First-principles data

tetragonal Pt2Si(112) covered by tetragonal Pt3Ge(112) | r2SCAN+rVV10 | work of separation 3.07 J/m² | shortest distance across 2.35 Å | contact potential -0.310 eV
CsCl-type YAg(110) covered by tetragonal CoSn2(110) | r2SCAN+rVV10 | work of separation 2.47 J/m² | shortest distance across 2.66 Å | contact potential 1.12 eV
cubic PbTiO3(100) covered by tetragonal SnO(001) | r2SCAN+rVV10 | work of separation 0.587 J/m² | shortest distance across 3.02 Å | interface dipole -0.958 eV
tetragonal SrNb4O6(001) covered by NaCl-type TbAs(100), coincidence cell 2 | r2SCAN+rVV10 | work of separation 1.01 J/m² | shortest distance across 2.56 Å | contact potential 1.04 eV
P-6m2 MoP(10-10) on F-43m AlAs(110) | r2SCAN+rVV10 (remark: this method failed a lab check: work of separation) | work of separation 1.14 J/m²
rhombohedral La4Ti3O12(10-14) covered by tetragonal SrTiN2(001) | r2SCAN+rVV10 | work of separation 1.22 J/m² | shortest distance across 2.03 Å | interface dipole -1.31 eV
tetragonal FePd(101) covered by trigonal Ta2C(0001) | r2SCAN+rVV10 | work of separation 4.79 J/m² | shortest distance across 2.54 Å | contact potential 0.333 eV
tetragonal CuInS2(110) covered by cubic Rb2Se(110) | r2SCAN+rVV10 | work of separation 0.821 J/m² | shortest distance across 2.57 Å | interface dipole -2.40 eV
monoclinic Ba2ZnO3(001) covered by orthorhombic CdP2(100) | r2SCAN+rVV10 | work of separation 0.966 J/m² | shortest distance across 2.15 Å | interface dipole 1.74 eV
hexagonal MoS2(0001) covered by fcc Co(111) | r2SCAN+rVV10 (remark: this method failed a lab check: work of separation) | work of separation 1.15 J/m²
cubic CoSi2(111) covered by tetragonal Nb5Se4(110) | r2SCAN+rVV10 | work of separation 1.36 J/m² | shortest distance across 2.40 Å | contact potential -1.45 eV
trigonal Li2ZrF6(10-11) covered by trigonal PtSe2(0001) | r2SCAN+rVV10 (remark: this method failed a lab check: work of separation) | work of separation 0.191 J/m²
Pnma GeSe(100) on P63/mmc MoSe2(0001), fit 2 | r2SCAN+rVV10 | work of separation 0.398 J/m² | shortest distance across 3.42 Å | interface dipole -0.0202 eV
monoclinic ScAl3N4(010) [wurtzite (11-20)] covered by tetragonal AgInS2(103) | r2SCAN+rVV10 | work of separation 1.16 J/m² | shortest distance across 1.71 Å | interface dipole 2.13 eV
trigonal SrMg2Bi2(0001) covered by face-centered cubic Pt(111) | r2SCAN+rVV10 (remark: this method failed a lab check: work of separation) | work of separation 2.22 J/m²
R-3m Bi(01-12) on Cmc21 Zn2PN3(100) | r2SCAN+rVV10 (remark: this method failed a lab check: work of separation) | work of separation 0.566 J/m²